DFT results

[PBEsol] V6IrAl (space group Pm-3), v_{Ir}× defect, 32-atom host supercell, chemical potentials taken from the elemental phases: ΔE_f = 5.45 eV
[HSE06] Pd6NiAl2, thin (001)-oriented layer, ~12 Å thick ({110} of the parent tetragonal lattice), outermost Al replaced by Mg: net spin moment = 0.20 μ_B/atom